- Pd3AgCu2 [P-3m1], shear strain of +3.6% between the [11-20] and [0001] directions: r2SCAN-L N(E) within ~0.2 eV of EF 0.468 states/eV per atom
- Sc4As3Se [Cmmm], keeping the Sc4Sb3Se lattice: rev-vdW-DF2 N(E) within ~0.2 eV of EF 0.347 states/eV per atom
- Pt3Ga [Pm-3m], keeping the Pt3Pb lattice: PBEsol N(E) within ~0.2 eV of EF 0.797 states/eV per atom, Fermi-surface average of vF 3.088 10⁵ m/s
- Ca2PdNiZn [Imm2], +3% biaxial strain in (001), no Poisson relaxation: r2SCAN+rVV10 N(E) within ~0.2 eV of EF 0.469 states/eV per atom, E(ε) − E(0) 15.47 meV atom⁻¹, average in-plane stress (tensile positive) 3.935 GPa
- Si2CGe [P63mc]: LDA+SOC N(E) within ~0.2 eV of EF 0.175 states/eV per atom
- TiTaAlN [P-6m2]: PBEsol N(E) within ~0.2 eV of EF 0.416 states/eV per atom, Voigt–Reuss–Hill shear modulus 116.8 GPa, E_Hill 290.7 GPa, C11 323.8 GPa, C12 124.7 GPa, C13 118.2 GPa
- Hf2RuRh [Fm-3m], keeping the Ti2RuRh lattice: PBEsol N(E) within ~0.2 eV of EF 0.612 states/eV per atom, Fermi-surface average of vF 5.106 10⁵ m/s
- platinum diantimonide (PtSb2) [Fm-3m]: WC N(E) within ~0.2 eV of EF 0.339 states/eV per atom
- Pt3Au2 [R-3m], shear strain of +3% between the [11-20] and [0001] directions: HSE06 N(E) within ~0.2 eV of EF 0.698 states/eV per atom, E(ε) − E(0) 1.101 meV atom⁻¹, shear stress component 0.754 GPa
- SrAuIn2Ge [I4mm], uniaxial ε_[110] = +1%, ε⊥ = 0: r2SCAN N(E) within ~0.2 eV of EF 0.237 states/eV per atom, E(ε) − E(0) 0.721 meV atom⁻¹, axial stress under uniaxial loading (tensile positive) 0.933 GPa
- Rh3Sn [P63/mmc]: rev-vdW-DF2 N(E) within ~0.2 eV of EF 0.823 states/eV per atom
- W2IrRu [I4/mmm], keeping the W2IrCo lattice: HSE06 N(E) within ~0.2 eV of EF 0.589 states/eV per atom, Fermi-surface average of vF 7.497 10⁵ m/s
- SrMgHfPt2 [I-4m2]: r2SCAN N(E) within ~0.2 eV of EF 0.590 states/eV per atom, unscreened plasma energy averaged over polarisation directions 3.547 eV, free-carrier plasma energy in the ab plane 3.751 eV, unscreened plasma frequency along c 3.100 eV, bulk resistivity × MFP, directional mean 17.84 10⁻¹⁶ Ω m², ρλ perpendicular to the c-axis 15.89 10⁻¹⁶ Ω m²
- YTaAs [I4/mmm], biaxially strained by +0.75% in the (001) plane: PBEsol N(E) within ~0.2 eV of EF 0.629 states/eV per atom, E(ε) − E(0) 1.883 meV atom⁻¹, average in-plane stress (tensile positive) 2.017 GPa
- Nb2MoAu [Fm-3m]: LDA N(E) within ~0.2 eV of EF 0.978 states/eV per atom, Fermi-surface average of vF 3.389 10⁵ m/s, C11 209.8 GPa, C12 235.1 GPa, C44 72.57 GPa
- MoNi2Al [P4/mmm]: r2SCAN+SOC N(E) within ~0.2 eV of EF 0.828 states/eV per atom
- antiperovskite Er3InC [Pm-3m]: HSE06 (remark: not the ground state) N(E) within ~0.2 eV of EF 0.075 states/eV per atom, degree of spin polarisation around EF 6.16 %, largest single-site spin moment (m_max) 2.981 Bohr magnetons
- Ru7Ir [Fmm2]: TPSS N(E) within ~0.2 eV of EF 0.782 states/eV per atom
- Cu3Au2Sn [C2/m], biaxially strained by -3% in the (010) plane: HSE06 N(E) within ~0.2 eV of EF 0.239 states/eV per atom
- WPt [Pmma], keeping the TaPt lattice: r2SCAN N(E) within ~0.2 eV of EF 0.644 states/eV per atom, Fermi-surface average of vF 4.021 10⁵ m/s, unscreened plasma energy averaged over polarisation directions 4.968 eV, bulk resistivity × MFP, directional mean 10.71 10⁻¹⁶ Ω m²
- ordered Al0.5Ga0.5 [R-3m]: PBEsol+SOC N(E) within ~0.2 eV of EF 0.398 states/eV per atom, Fermi-surface average of vF 14.15 10⁵ m/s
- V4NbGe4 [I4/m]: r2SCAN N(E) within ~0.2 eV of EF 0.724 states/eV per atom
- bcc vanadium metal, ε_[111] = -0.75%, uniaxial: PBEsol (remark: doubtful: the average over energy may be far from the value at the Fermi level itself, and can even change the other way) N(E) within ~0.2 eV of EF 1.732 states/eV per atom
- IrPtGe [F-43m]: optB86b-vdW N(E) within ~0.2 eV of EF 0.330 states/eV per atom, Fermi-surface average of vF 9.439 10⁵ m/s